Task: estimate the PBE result for Ge (Ia-3).
Answer: N(E) within ~0.2 eV of EF 0.198 states/eV per atom

Q: What does PBE give for monoclinic CGeSi₈Sn₆ (Cm) (uniaxially strained by +0.8% along [001])?
A: The a is 14.23 Å, the b is 8.225 Å, the c is 8.101 Å, the ρ is 4.340 g cm⁻³, the average nearest-neighbor distance is 2.369 Å and the shortest C–neighbor distance in the first coordination shell is 2.010 Å.

Q: What does SevenNet-l3i5 (machine-learned potential) give for ScAl3N4 (P-43m)?
A: The average volume per atom is 11.6 A^3/atom.

Q: What does r2SCAN give for trigonal PdPt₂ (P-3m1) (remark: doubtful: it includes the strain energy of another functional's geometry)?
A: The heat of formation is -0.02 eV per atom.